non-crystalline Ta2O5 carrying 4.7 OH per nm² of surface, surface O atom (bonded to Ta, and to Al of the adsorbate; 1.2 Å below the adsorbate-free surface's top heavy atom) beside the adsorbed product of the step O-AlEt2* + H2O → O-AlEt(OH)* + C2H6 (earlier: AlEt3 monomer binds at O-H and loses Et as C2H6), adsorption density 0.79 nm⁻² by r²SCAN+rVV10 (remark: one small patch, and a learned potential made the glass; the surface is metastable, as it has a lower form; the product may have lower forms) -> bond length O-Ta 1.84 Å, bond length O-Al (to the adsorbate) 1.79 Å